Simulation summary

Calculations on Hg3Tl4S2 in C2/m, No. 12 with r2SCAN+rVV10 yield a Hg 5d PDOS per atom integrated over occupied states of 9.9, a band center ε_5d − E_F of occupied Hg states of -7.05 eV, a Tl 6s PDOS per atom integrated over occupied states of 1.8, a band center ε_6s − E_F of occupied Tl states of -5.37 eV, a Tl 6p PDOS per atom integrated over occupied states of 1.4 and a S 3p PDOS per atom integrated over occupied states of 4.6. With r2SCAN meta-GGA, we obtain for RhPtGe2 in Pmn21 a bulk resistivity times mean free path along the axis where the product is largest of 53.7 ×10⁻¹⁶ Ω m². Calculations on Cs3AcPu2S6 in C2/m, No. 12 with r2SCAN+rVV10 yield a Cs 5p PDOS per atom integrated over occupied states of 5.9, a centre of gravity of the occupied Cs 5p states with respect to the top of the valence band of -9.18 eV, an Ac 6d PDOS per atom integrated over occupied states of 1.7, an Ac 5f PDOS per atom integrated over occupied states of 0.4, a centre of gravity of the occupied Ac 5f states with respect to the top of the valence band of -2.93 eV and a Pu 6d PDOS per atom integrated over occupied states of 2.0. With r2SCAN+rVV10, we obtain for Cs2GeH4 in P21/m, No. 11 a H 1s PDOS per atom integrated over occupied states of 1.3 and a centre of gravity of the occupied H 1s states with respect to the top of the valence band of -3.00 eV. With r2SCAN+U, we obtain for CaFeSbO5 in C2/c, No. 15 an O 2p PDOS per atom integrated over occupied states of 5.2 and a centre of gravity of the occupied O 2p states with respect to the top of the valence band of -2.36 eV. Calculations on NbTeBr3 in P2/c, No. 13 with r2SCAN+rVV10 shifted to the HSE06 gap yield a refractive index along the b axis at 589 nm of 2.71, a refractive index (589 nm, nearly ⊥ bc plane) of 2.73 and a refractive index at 8° from [001] at a wavelength of 589 nm of 3.16. Calculations on Y5SiBi2 in Pnma with r2SCAN+rVV10 yield an average Bader volume per Y atom of 19.8 Å^3, an average Bader volume per Si atom of 37.2 Å^3 and an average Bader volume per Bi atom of 42.8 Å^3. With r2SCAN+rVV10 shifted to the HSE06 gap, we obtain for C4H14CaN2O7 in P-1, No. 2 a refractive index at 48° from [001] at a wavelength of 589 nm of 1.49, a refractive index n at 27° from [100] (λ = 589 nm) of 1.57 and a real part of the refractive index at 589 nm with the electric field 46° off the b axis of 1.59. With r2SCAN meta-GGA, we obtain for La12Cu10O31 in C2, No. 5 a magnetic moment per atom of 0.00 μB/atom. With r2SCAN meta-GGA, we obtain for BaMg2(BO3)2 in P-1 an elastic constant C45 of 3.3 GPa, an elastic constant C46 of 1.3 GPa and an elastic constant C56 of -2.5 GPa. With r2SCAN meta-GGA, we obtain for BaNiAs in P213, No. 198 a size of the Ni NMR quadrupolar coupling C_Q of 8.14 MHz, a max. NQR freq. (Ni) of 4.07 MHz, an arsenic electric field gradient (V_zz) of -0.17 ×10²¹ V/m², an EFG asymmetry parameter η at the As site of 0.00, a size of the As NMR quadrupolar coupling C_Q of 1.26 MHz and a max. NQR freq. (As) of 0.629 MHz. Calculations on AlHI in P-1 with r2SCAN+rVV10 shifted to the HSE06 gap yield a long-wavelength refractive index of 2.18, an ion-clamped dielectric constant of 4.77, a n(589 nm) of 2.31, a zero-frequency electronic birefringence Δn(0) of 0.281, a birefringence at 589 nm of 0.336 and an Abbe value of 12. Calculations on SrV7O12 in C2/m, No. 12 with r2SCAN+U yield a bulk resistivity times mean free path along the axis where the product is largest of 377 ×10⁻¹⁶ Ω m² and a degree of spin polarization of the current of 100 %. With r2SCAN+rVV10, we obtain for AuIrTe4 in P2/m, No. 10 an elastic constant C11 of 63.1 GPa, an elastic constant C12 of 37.9 GPa, an elastic constant C13 of 9.5 GPa, an elastic constant C22 of 158 GPa, an elastic constant C23 of 31.2 GPa and an elastic constant C33 of 72.7 GPa. Calculations on Sr3Co2Ga3 in C2/m, No. 12 with r2SCAN meta-GGA yield an average Bader volume per Sr atom of 21.0 Å^3, an average Bader volume per Co atom of 19.7 Å^3 and an average Bader volume per Ga atom of 31.6 Å^3. Calculations on Ca3Mn(SO4)2(OH)6·3H2O in P63/mmc with r2SCAN+U yield a maximum local spin magnetic moment μ_spin within a sphere of 2.68 μ_B, an average spin splitting in the highest 1 eV of occupied states of 0.002 eV, an avg. spin splitting (CBM to CBM + 1 eV) of 0.00 eV and a total energy of the lowest non-AM ordering minus that of the lowest AM ordering of 0.0 meV per magnetic atom. Calculations on TaFe3 in Fm-3m, No. 225 with r2SCAN meta-GGA yield an absolute local spin moment on Ta including SOC of 0.52 μ_B and a net spin magnetic moment including spin–orbit interaction of 5.77 μB per formula unit. Calculations on Cs2SiS3 in C2/m, No. 12 with r2SCAN+rVV10 yield an incompressibility of 19 GPa. Calculations on Ba2Ag4GaSn3 in P-4m2, No. 115 with r2SCAN meta-GGA yield a nearest-neighbour bond length d(Ag–Ga) of 2.79 Å, a nearest-neighbour bond length d(Ag–Sn) of 2.79 Å and a nearest-neighbour bond length d(Ba–Sn) of 3.64 Å. Calculations on C24H28O11S2 in C2, No. 5 with r2SCAN+rVV10 shifted to the HSE06 gap yield a direct absorption edge (α = 1 μm⁻¹) of 5.24 eV, a calculated absorption onset relative to the band gap of 0.11 eV, a direct absorption edge (α = 10 μm⁻¹) of 5.37 eV, an α_dir(589 nm) of 0.00 per μm and a maximum theoretical PV efficiency for a 0.5-micrometer-thick absorber (direct absorption only) of 0.0 %. Calculations on SrCrF4 in C2/c with r2SCAN+U yield an electron effective mass along b of 8.3 mₑ, an electron effective mass in a direction tilted 17 degrees from the c axis of 16 mₑ and an electron effective mass at 17° from the normal to the bc plane of 27 mₑ. Calculations on CsAg2AtCl2 in P21/m, No. 11 with r2SCAN+rVV10 yield a V/N of 31.8 Å3/atom. With r2SCAN+U+rVV10, we obtain for TlCuCoCl6 in P1, No. 1 a heat of formation of -0.86 eV per atom. With r2SCAN meta-GGA, we obtain for TaV3C in Pnma, No. 62 a σ_abs/V for a small spherical nanoparticle in water at λ = 400–700 nm of 11 μm²/μm³ and a σ_abs/V for a small spherical nanoparticle in water at λ = 700–1350 nm of 4.0 μm²/μm³.